DFT results

As measured, Ag3SbS3 (R3c) has a band gap of 1.77 eV (single crystal, thermal gap from intrinsic conductivity, conductivity vs temperature). With DD-r²SCANH with spin-orbit coupling, we obtain for pyrargyrite (Ag3SbS3) [R3c] a calculated band gap of 1.80 eV.
With r²SCAN+U, we obtain for Li3Mn2OsO6 [C2/m] a ΔEf of -1.89 eV/atom.